Calculated properties

Calculations on the neutral point defect V_Cu in Ca2IrCuN (calcium iridium copper nitride) [P4/mmm, tetragonal] (30-atom supercell, referenced to the pure elements) with HSE (remark: doubtful: it includes the strain energy of another functional's geometry) yield a formation energy of 0.0 eV. With r2SCAN+D3(BJ), we obtain for the neutral point defect V_S (site 4 of 4) in Sn4S4Se3Te [Pm, monoclinic] (24-atom supercell, referenced to the pure elements) a formation energy of 1.9 eV.